We ran HISS on a Cd-on-In substitution in Ga3In (P4mm, no. 99) (substituted fraction x = 1/8) (remark: doubtful) and found that its mean density of states in a window of roughly ±0.4 eV centred on E_F is 0.339 states/eV per atom.
We ran BLYP on a Sb-on-Si substitution in PtIrSi4 (Fddd, no. 70) (substituted fraction x = 1/16) and found that its mean density of states in a window of roughly ±0.4 eV centred on E_F is 0.210 states/eV per atom.